Computed values

NiPtCoMn, thin (110)-oriented layer, thickness: approx. 8 Å, indexing: ordered cell, substitution: Cu for outermost Mn
functional: AM05
magnetic moment: 1.10 μB per atom